We ran rev-vdW-DF2 on the band of the antisymmetric deformation of CH3 bonded to N (4 modes per cell) at the reacting site after the step O-H* + O-Hf(C5H5)(NMe2)2* → (O)2Hf(C5H5)(NMe2)* + HNMe2 (earlier: HfCp(NMe2)3 binds at O-H and loses NMe2 as HNMe2) on a-SiO2 surface at a coverage of 4.1 OH/nm² (1.5 nm² cell) (remark: such values missed their lab check in r2SCAN+rVV10; one small patch, and a learned potential made the glass; the product may have lower forms) and found that its intensity-weighted average harmonic wavenumber is 1445 1/cm.
When polar orthorhombic (Pca21) HfO2 ((101) film at 0% biaxial strain, uniform polarization reversal with the polar and spacer layers swapping roles) is calculated with LDA (remark: not checked against measurements), the barrier height for polarization switching is 99.7 meV per formula unit and the switched charge density along c divided by two (P_s) is 56.8 μC cm⁻².